First-principles data

Within GGA-PBEsol, a nanosheet of MgZnSn$_{6}$O$_{8}$ is found to have an energy of mixing from MgSn3O4 and ZnSn3O4 as such sheets of 0.297 meV/atom.